[vdW-DF-cx] Hf2Ti2Mn3Ir (Pmmm): near-Fermi-level density of states (DOS, window half-width ≈ 0.4 eV) = 0.923 states/eV per atom, near-E_F spin polarization = -30.95 %, maximum local spin moment = 0.538 Bohr magnetons
[r²SCAN+D3(BJ)] Zr6C3N2 (C2/m): near-Fermi-level density of states (DOS, window half-width ≈ 0.4 eV) = 0.296 states/eV per atom
[r2SCAN] MgScNi4 (F-43m), neutral Sc vacancy defect, 24-atom cell: near-Fermi-level density of states (DOS, window half-width ≈ 0.4 eV) = 0.902 states/eV per atom
[HISS] PtCu6Zn (P-6m2), substitutional Ag on the Cu site (site 1 of 2), 1 in 18: near-Fermi-level density of states (DOS, window half-width ≈ 0.4 eV) = 0.245 states/eV per atom
[r²SCAN+SOC] TiV8Mo3 (P3m1), substitutional Pb on the Mo site (next to 3 Mo, 1 Ti and 12 V), 1 in 9: near-Fermi-level density of states (DOS, window half-width ≈ 0.4 eV) = 0.843 states/eV per atom
[HSE06] AgAu3Ga4O8 (R-3m): theoretical band gap = 1.3 eV
[r2SCAN] Mg3CdZn2Se6 (Cm), neutral Mg vacancy defect (site 3 of 3), 36-atom cell, from the pure elements: defect formation enthalpy ΔH_f = 5.5 eV
[r2SCAN] ordered GeSn0.5Si0.5C3 (Cm): ρ = 5.510 g/cc, ⟨d_NN⟩ = 1.757 Å, unit-cell edge length a = 17.18 Å, b = 2.833 Å, c-axis length = 4.650 Å, lattice parameter β (conventional cell) = 104.0 degrees
[HSEsol+SOC] BaO3 (Aea2): theoretical minimum direct band gap = 4.185 eV
[AM05] BeAl2Te4 (I-4), neutral Be vacancy defect, 35-atom cell, from the pure elements (remark: doubtful: it includes the strain energy of another functional's geometry): defect formation enthalpy ΔH_f = 1.7 eV
[HSE06] Co4Pt5Cu (P4/mmm) (remark: doubtful: it includes the strain energy of another functional's geometry): E_f = -0.4 eV atom⁻¹
[r2SCAN] Mn2AgAl3 (P4/mmm): unit-cell edge length a = 2.767 Å, c-axis length = 11.25 Å
[r2SCAN] α-uranium trioxide (P-3m1), (10-10) surface plane, 16.3 Å film: valence band maximum below the vacuum level = 7.7 eV
[PBEsol] ScZn2 (P6/mmm): near-Fermi-level density of states (DOS, window half-width ≈ 0.2 eV) = 0.711 states/eV per atom, mean Fermi velocity ⟨v_F⟩ = 4.669 10⁵ m/s, G_H = 57.12 GPa, aggregate Young's modulus Y (VRH) = 140.6 GPa, elastic stiffness constant C11 = 194.0 GPa, elastic stiffness constant C12 = 49.18 GPa
[r2SCAN] PtPdNi2 (R3m), (11-20) surface, 6.7 Å film: ⟨d_NN⟩ = 2.479 Å, film thickness measured between the outermost atomic centers = 5.434 Å, shortest interatomic distance = 2.357 Å
[PBEsol] In3S4 (I41/amd), substitutional vanadium on the In site (6-fold site), 1 in 12: near-Fermi-level density of states (DOS, window half-width ≈ 0.4 eV) = 0.328 states/eV per atom, near-E_F spin polarization = -10.49 %, net magnetic moment of the simulation cell (spin only) = 2.223 Bohr magnetons, maximum local spin moment = 1.934 Bohr magnetons
[HSE06] WN2 (Fd-3m), P substituting for N, 1 in 16: theoretical maximum gap around the Fermi energy = 0.569 eV, theoretical electronic gap between occupied and empty levels = 0.569 eV
[LDA] Rb2CaZn2S4 (C2/m), neutral S vacancy defect (3-fold site), 36-atom cell, from the pure elements (remark: doubtful: it includes the strain energy of another functional's geometry): defect formation enthalpy ΔH_f = 3.9 eV
[PET-MAD-S 1.6 (machine-learned potential)] ScAlInTe4 (Imma): E_f = -0.8 eV atom⁻¹
[HSEsol] Zr3CoAl3Sn2 (P-62m), (10-10) surface plane, 18.1 Å film: net magnetization = 0.1 Bohr magnetons per atom
[r2SCAN] Hf4FePt (P4/mcc), Al substituting for Fe, 1 in 4: unit-cell edge length a = 6.462 Å, c-axis length = 5.505 Å, average distance from the dopant site to its 10 nearest neighbors = 2.759 Å, relative change in volume per atom = 0.886 %
[PBEsol] MnRh4NiGa2 (P4/mmm), neutral Ni vacancy defect, 32-atom cell, from the pure elements: defect formation enthalpy ΔH_f = 0.9 eV
[PBEsol] InAl5PAs5 (P3m1), neutral In vacancy defect, 48-atom cell: net magnetic moment of the simulation cell (spin only) = 0.945 Bohr magnetons, maximum local spin moment = 0.308 Bohr magnetons
[r2SCAN] Pd6Al (R-3): ρ = 10.72 g/cc, ⟨d_NN⟩ = 2.712 Å, unit-cell edge length a = 7.269 Å, c-axis length = 6.758 Å, mean bond length at the Pd site for 12-fold coordination = 2.753 Å